Simulation summary

CCSD(T)//ωB97X-D3(BJ) predicts that the gas-phase DEA reaction MoSCl + e⁻ → MoS⁻ + Cl (remark: not checked against measurements; some of this molecule's thresholds have a large triples correction) has a thermochemical threshold energy at 0 K of 2.97 eV. DFT (PBEsol) gives Cl in an interstitial position in IrAl (Pm-3m, No. 221) (remark: not checked against measurements; may not be converged with the cell's size) a formation energy relative to that of Cl's most stable site (extreme Ir-rich limit, where a native defect costs no energy) of 4.09 eV, a formation energy relative to that of Cl's most stable site (extreme Al-rich limit, where a native defect costs no energy) of 4.26 eV and a formation energy relative to that of Cl's most stable site (chemical potentials midway between their two extremes) of 4.18 eV. transition-state theory on ωB97M-V//PBE0-D3(BJ) predicts that the gas-phase reaction Ta(NtBu)(NEtMe)3 → Ta(NtBu)(NHMe)(NEtMe)2 + C2H4 (remark: not checked against measurements) has a log10 of the high-pressure rate constant in s⁻¹ (200 °C) of -17.7, a log10 of the high-pressure rate constant in s⁻¹ (300 °C) of -12.3 and a log10 of the high-pressure rate constant in s⁻¹ (400 °C) of -8.4. ωB97M-V//r2SCAN+rVV10 predicts that the reaction OH* + SiMe3(NHSiMe3) → hmds* + H2O (SiMe3(NHSiMe3) = hexamethyldisilazane) on amorphous HfO2 surface bearing 6.7 OH groups per nm² (lateral cell area: 1.19 nm²) (remark: not checked against measurements; one patch of a glass that a learned potential made) has a reaction energy (from the separated reactants to the adsorbed products) of -0.36 eV, a reaction energy (from the separated reactants to the separated products) of 0.67 eV, a reaction energy (from the separated reactants to the separated products, with the surface annealed) of 0.33 eV and a desorption energy of the gaseous product of 1.03 eV. r2SCAN on HSE06 geometries gives Y on Si's site in β-Si3N4 (P63/m) (charge +1, spin 1, about Cs symmetry, nucleus: Si with 4 N at 1.69 to 1.78 Å, 1.78 Å from the atom with the most spin) a net spin on the atom (in its Voronoi cell) of -0.007 electrons. r2SCAN+rVV10 predicts that HfCl4 adsorbed on the clean m-ZrO2(001) surface (molecularly adsorbed at 0.93 per nm²) (remark: partly dissociated, with a bond stretched by over 18%; the surface is metastable, as it has a lower form; a bond of the surface opens) has a deformation energy of the surface of 2.56 eV, a deformation energy of the adsorbate of 3.16 eV, an interaction energy of the deformed adsorbate and surface of -10.01 eV, a nonlocal dispersion term of the adsorption energy of -0.65 eV, a zero-point energy change on adsorption of 0.04 eV and a highest harmonic wavenumber of the adsorbate of 373 cm-1. r2SCAN+rVV10 predicts that the reaction Hhfac → C5HF6O2* + H* (by C-H scission; Hhfac = hexafluoroacetylacetone (enol)) on Ru(0001) (clean surface) (lateral cell area: 1.01 nm²) has a C-H distance at the transition state (a bond that the reaction breaks) of 1.63 Å, a lower bound on the transition state's imaginary frequency of 902 cm-1 and a zero-point correction to the transition-state energy (relative to the separated reactants) of -0.21 eV. HSE06 + Boltzmann transport with a constant mean free path predicts that YCoIn5 (P4/mmm, No. 123) (r2SCAN-relaxed structure) (remark: not checked against measurements) has a transverse orbital magnetoresistance Δρ/ρ (averaged over three axes, with field times mean free path at 100 T nm) of 1.7 %, a transverse orbital magnetoresistance Δρ/ρ (averaged over three axes, with field times mean free path at 1000 T nm) of 43 %, a longitudinal orbital magnetoresistance Δρ/ρ (averaged over three axes, with field times mean free path at 100 T nm) of 0.44 % and a longitudinal orbital magnetoresistance Δρ/ρ (averaged over three axes, with field times mean free path at 1000 T nm) of 9.6 %. r2SCAN+rVV10 predicts that one Li atom on free-standing pristine graphene, at 4% biaxial tension (at the transition state for passing through) (remark: the spin state depends on the k-mesh) has a Hirshfeld moment of Li of 0.00 μB and a net spin moment of 0 μB. r2SCAN on r2SCAN+rVV10 geometries predicts that an N atom (bonded to O and N, and to Rh of the surface) of intact adsorbed N2O on bare Rh(111) slab (surface concentration Γ = 1.01 nm⁻²) (remark: at best metastable, as a reacted form is lower) has a Bader charge of N (ground state) of 0.20 e, a Bader charge of N (with the core hole, counting its charge) of -0.26 e and an adsorbate's gain of Bader electrons with the core hole (which overstates the charge transfer) of 1.02. HSE06 on r2SCAN+rVV10 geometries gives a 3-layer stack of GaS in AbbA CaaC AccA stacking (sites labeled bottom to top, uppercase for anions and lowercase for cations) (remark: not checked against measurements) a mean electrostatic potential at layer 2's atoms minus layer 1's (from the bottom) of 14.2 mV and a mean electrostatic potential at layer 3's atoms minus layer 2's (from the bottom) of -6.9 mV. r2SCAN + SOC gives fluorite-type LuH2 (r2SCAN-relaxed structure) a mean Fermi velocity of 7.86 ×10⁵ m/s. ωB97M-V//ωB97X-D3(BJ) gives gaseous MoO(acac)2 (name: bis(acetylacetonato)oxomolybdenum) a Mo 4d share of the orbital emptied by vertical ionization of 87 %, a O 2p share of the orbital emptied by vertical ionization of 8 % and a root-mean-square radius of the orbital emptied by vertical ionization of 1.3 Å. scalar-relativistic ωB97M-V gives an isolated neutral H–Kr atom pair (lowest state found, referenced to the free atoms) (remark: not checked against measurements) an interaction energy (1.2 Å apart) of 4.948 eV, an interaction energy (1.3 Å apart) of 3.663 eV, an interaction energy (1.4 Å apart) of 2.749 eV, an interaction energy (1.5 Å apart) of 2.083 eV, an interaction energy (1.6 Å apart) of 1.589 eV and an interaction energy (1.8 Å apart) of 0.940 eV. CCSD(T)//ωB97X-D3(BJ) predicts that the polar dissociation of an isolated Ge(OH)3 molecule to Ge(OH)2⁺ and OH⁻ by electron impact (remark: not checked against measurements) has a thermochemical threshold energy at 0 K of 10.08 eV. transition-state theory on ωB97M-V//r2SCAN+rVV10 predicts that the reaction C3H9Si* + H2 → C3H10Si + H* at a full inhibitor layer of (diethylamino)trimethylsilane (bound by SiMe3(NEt2) + H* → SiC3H9* + C4H11N; 2.8 per nm²) on amorphous SiO2 surface bearing 4.1 OH groups per nm² (1.45 nm² slab cell, gas phase at 10 Pa) (remark: r2SCAN+rVV10 missed its lab check on layers' densities and losses; one patch of a glass that a learned potential made; the slab has a lower form) has a Arrhenius activation energy of the reaction from the adsorbed state (250 °C) of 2.59 eV, a log10 of the rate constant of the reaction from the adsorbed state in s⁻¹ (250 °C) of -16.0, a log10 of the reverse rate constant in s⁻¹ (250 °C) of -4.2, a log10 of the rate constant of desorption of the gaseous product in s⁻¹ (250 °C) of 12.8 and a log10 of the reaction probability per collision (250 °C) of -27.6. DFT (r2SCAN) gives C in an interstitial position in Al3Y (P6_3/mmc, No. 194) a relaxation volume (288-site supercell) of 5.1 Å³, a distance from the defect atom to the nearest Al atom of 2.02 Å and a Bader charge of the C defect atom of -2.69 e. HSE06-D3//r2SCAN+rVV10 predicts that TaF5 adsorbed on clean Ge(100)-(2×2), primitive cell, buckled dimers (molecularly adsorbed at 0.78 per nm²) (remark: the same calculation in r2SCAN+rVV10 missed its lab check; counts from the monomer, though the vapour can be largely dimers) has an adsorption energy (negative if bound) of -1.11 eV. hybrid DFT (HSE06) gives vacant O site near the boundary between non-crystalline Al2O3 and non-crystalline InGa3Zn2O8 (distance to interface 1 = 2.4 Å, in a-InGa3Zn2O8, nearest neighbors 2 × Ga, 2 × Zn) (remark: one site in one model) a net spin moment (charge state +2) of 0.00 μB and a shortest distance across the vacancy, Ga-Zn (charge state +2) of 3.17 Å. DFT (r2SCAN) gives Al on Y's site next to interstitial H in cubic Y2O3 (Ia-3) (in its lowest form at each charge) (remark: the pair may not be bound; not checked against measurements) a transition level above valence band (+1/-1) of 2.96 eV, a pressure coefficient of the transition level's height above the valence band (+1/-1) of -13 meV/GPa and a pressure coefficient of the transition level's depth below the conduction band (+1/-1) of 40 meV/GPa. harmonic transition-state theory on RPBE//rev-vdW-DF2 predicts that scission of surface-bound CH3CCH2 into surface-bound CH3 and CH2C on the N/Ti termination of TiN(100) has a log10 of the forward rate constant in s⁻¹ (200 °C) of -7.5, a log10 of the forward rate constant in s⁻¹ (300 °C) of -4.2, a log10 of the forward rate constant in s⁻¹ (400 °C) of -1.8 and a log10 of the backward rate constant in s⁻¹ (300 °C, per site at unit coverages) of 4.0. r2SCAN on r2SCAN+rVV10 geometries predicts that reacted AlCl3 (split into AlCl2 (on O) and Cl (on Mo)) on Mo(110), with half a layer of O in threefold hollows (2×1) (coverage 0.89 per nm²) (remark: other products may be lower) has a work function with the adsorbate of 5.44 eV. r2SCAN-D4//ωB97X-D3(BJ) predicts that F⁻ formation from gaseous CFBr by electron-induced ion-pair dissociation, leaving CBr⁺ (remark: not checked against measurements) has a thermochemical threshold energy at 0 K of 10.64 eV. DFT (r2SCAN) predicts that an O atom (bonded to 2 In, 1 Ga and 1 Zn; 2.36 Å from the defect) at an O vacancy (charge 0; the missing O was bonded to 2 In and 1 Ga; nearest metals In at 1.9 Å, In at 2.0 Å, Ga at 2.9 Å, Zn at 3.9 Å and Zn at 4.0 Å) in low-density a-InGaZnO4 model with ρ = 5.53 g·cm⁻³ (remark: not checked against measurements; a learned potential made the glass; with the core hole its sign may differ) has an initial-state O 1s binding-energy shift (relative to its element's mean in the defect-free film) of 0.10 eV and an initial-state O 1s binding-energy shift (relative to the same atom without the defect) of 0.14 eV.